Calculated properties

InSb2Ga6Al3P12 (space group C2) by HSEsol → theoretical band gap 0.00 eV